First-principles data

[DFT-r2SCAN] Ti-Zn-Ga compound Ti4ZnGa3 (space group Fmmm): K_0 = 127 GPa
[DFT-r2SCAN] RuSb12O20 (space group I23): volumetric mass density = 6.25 g/cm^3, decomposition energy (negative if stable) = 145 meV atom⁻¹, atomisation energy per atom = 4.09 eV per atom